Simulation summary

Formula	Space group	Functional	Theoretical largest energy gap near the Fermi level [eV]	Theoretical electronic gap between occupied and empty levels [eV]
monoclinic CGeSi$_{8}$	Cm, no. 8	HSE	0.334	0.334